formula	symmetry	system	method	remark	electron effective mass [m_e]	measured
Ga2Al2PAs3	Cm	uniaxial [100] strain of -1%	GGA-PBE	-	0.10	-
lead titanium tin oxide (Pb2TiSnO6)	P4/mmm	-	r2SCAN+rVV10	-	0.30	-
monoclinic AlNbO4	-	-	GGA-PBE	doubtful	1.40	-
cesium indium selenide (CsInSe3)	P2_1/c	-	GGA-PBEsol	-	0.43	-
indium aluminum oxide (InAlO3)	C2/m	-	LDA	-	0.27	-
silver selenide (Ag2Se)	Pn-3m	-	LDA	-	0.27	Ag2Se (P212121): electron mass = 0.32 m_e
Li2ZrF6	P-31m	-	RPBE	doubtful	4.92	-
W2SSe3	-	sheet	RPBE	doubtful	0.44	-